Calculated properties

| Crystal | Space group | System | Functional | Remark | ²⁹Si isotropic hyperfine coupling constant [MHz] | Anisotropic part b of the silicon-29 hyperfine interaction (where A∥ = a + 2b) [MHz] |
|---|---|---|---|---|---|---|
| diamond cubic Si | - | zinc–zinc complex (Zn$_\text{Si}$–Zn$_\text{Si}$), charge +1, spin 1/2, about C2h symmetry, nucleus: Si with 3 Si at 2.34 to 2.36 Å and 1 Zn at 2.37 Å, with the most spin, mean of 2 alike | r2SCAN on HSE06 geometries | probably depends on the cell's size; sensitive to the k-mesh; the isotropic part lacks core polarization | -31.8 | -12.6 |
| 3C-SiC | F-43m, No. 216 | silicon monovacancy (V$_\text{Si}$), 3C polytype, charge +1, spin 1/2, about C2v symmetry, nucleus: Si with 4 C at 1.86 to 1.90 Å, 3.72 Å from the atom with the most spin, mean of 4 alike | hybrid DFT (HSE06) | a lower, rearranged state exists; the state is in doubt; may be spin-contaminated; the isotropic part lacks core polarization | -12.4 | -0.66 |